formula, symmetry, theory, remark, formation enthalpy [eV per atom]
KScPo2, P63/mmc, DFT (r2SCAN), -, -1.22
CdScS2, R-3m, DFT (LDA), -, -1.33
SrEuIr4Ge4, Cmmm, DFT (PBEsol), -, -0.70
BaAuGe3, I4mm, vdW-DF-C09, -, -0.56
BeZn3Se3Te, Pmm2, r2SCAN+rVV10, doubtful: it includes the strain energy of another functional's geometry, -0.73
In2BNAs2, Cm, r2SCAN+SOC, -, -0.11
La3Y3Mg2InAl3, Imm2, DFT (PBEsol), -, -0.33
Sc3As2, R-3m, hybrid DFT (HSE06), -, -1.18
Sc2YGaN4, C2/m, DFT (PBEsol), -, -1.43
MgCdPb2P4, I-4, r2SCAN+rVV10, -, -0.08
TiTaNbRh, F-43m, DFT (LDA), -, -0.37
Pb2SnS2Te, P-3m1, SCAN, -, -0.42
Be2Cl3I, Cm, r2SCAN+D3(BJ), -, -1.45
LuScTe, P4/nmm, MACE-MPA-0 (machine-learned potential), -, -0.82
InGa2As2Sb, Cm, DFT (PBEsol), -, -0.16
Cd2Pb2SeS3, C2, DFT (LDA), doubtful: it includes the strain energy of another functional's geometry, -0.53
Ba2TlTaO6, Fm-3m, hybrid DFT (HSE06), -, -2.48
LuScIn4S8, C2/m, TM, doubtful: it includes the strain energy of another functional's geometry, -1.06
MgYPdAg, F-43m, r2SCAN+D3(BJ), -, -0.54
PdSe2F, C2221, DFT (r2SCAN), -, -0.65
MgScIrCu, F-43m, DFT (PBEsol), -, -0.47
Be3MgS3Se, P3m1, DFT (r2SCAN), -, -1.19
Sc4SbTe4, C2/m, DFT (r2SCAN), -, -1.39
Hf3Nb5Ru4, I4/mmm, hybrid DFT (HSE06), -, -0.37
Si3CO8, P1, DFT (r2SCAN), -, -2.41
Ba3SrCo2Pd2N2, Fmmm, SevenNet-0 (machine-learned potential), -, -0.44
Al5Sb3O3, Pmm2, DFT (LDA), -, -1.22
CaSc2Cu3, P4/mmm, PET-OMat-S (machine-learned potential), -, -0.21
RbCa2O6At, R-3, DFT (r2SCAN), -, -1.78
LuScTa2O8, C2, DFT (PBEsol), -, -3.25
YNi4Ga, Cmmm, hybrid DFT (HSE06), -, -0.46
In2AlNSb2, P3m1, r2SCAN-L, -, -0.04